Simulation summary

Crystal, Case, Functional, Remark, Result
normal Ga–O bond near the Al2O3/GaN interface on the (0001) face, "0.1 Å into the amorphous Al2O3 from interface 1, the Ga face, (0001), of GaN against Al2O3, total charge 0, reaction: among the atoms of Ga-O + HF, a step that breaks Ga-O, Al-F, O-H and Al-F and forms Ga-F, O-H, O-Al and O-Al", r²SCAN+rVV10, one path at one site in one model; not checked against measurements, "EIS relative to neutral site + HF(g) -1.27 eV; EFS − E(site⁰) − E(HF, gas) 0.07 eV"
a regular Si-O bond near the interface of SiO2 on the polar faces of Al0.25Ga0.75N, "1.6 Å into the amorphous SiO2 from interface 1, the metal face, (0001), of Al0.25Ga0.75N against SiO2, total charge 0, reaction: Si-O + HF → Si-F + H-O", r²SCAN+rVV10, one path at one site in one model; may include a change elsewhere in the stack; not checked against measurements, "EIS relative to neutral site + HF(g) -0.85 eV; energy at the top of the minimum-energy path relative to the unreacted neutral site and isolated HF 0.75 eV; EFS − E(site⁰) − E(HF, gas) -1.97 eV"